DFT results

* anti-Ruddlesden–Popper Bi2Ca4O: DFT-r2SCAN magnetization M 0.00 μ_B/atom
* hexagonal BaSe3Ti: r²SCAN+rVV10 magnetization M 0.00 μ_B/atom
* ThCo2Ga3 (P6/mmm): DFT-r2SCAN magnetization M 0.28 μ_B/atom
* Sb2Sn2Te5 (No. 164): r²SCAN+rVV10 magnetization M 0.00 μ_B/atom